| Compound | Symmetry | System | Method | Remark | Result |
|---|---|---|---|---|---|
| Ba2AgGa | R3m | - | GGA-PBEsol | - | elastic stiffness c33 11.41 GPa; elastic stiffness c44 3.80 GPa; Hill-averaged Poisson ratio 0.296; longitudinal sound speed in the polycrystalline material 2.201 km/s; isotropic aggregate V_S 1.185 km/s; Debye temperature derived from elastic moduli 116.1 K |
| BaCdLa2O5 | Immm | - | OFR2 | - | volume per atom 16.7 Å³ per atom |
| LuSBr | Pmmn | - | rVV10 | - | lowest ω_opt(Γ) (< 0 if imaginary) 50.63 cm^-1 |
| NbSi2C3 | I-4m2 | - | GGA-PBEsol | - | formation energy from the elements 0.10 eV/atom |
| Zr3RuAl3Sn2 | P-62m | - | GGA-PBEsol | - | volume per atom 19.1 Å³ per atom |
| Sc₆CoRu₃Ni₂ | I4mm | - | r²SCAN | - | formation energy from the elements -0.55 eV/atom |
| W₂TiC₂Si | Amm2 | - | optPBE-vdW | - | calculated VBM–CBM gap 0.00 eV |
| LiLa2AuO2Te2 | P-4m2 | -0.75% biaxial strain in the (001) plane | r²SCAN | without LO-TO splitting | highest optical phonon frequency at Γ 414 cm^-1 |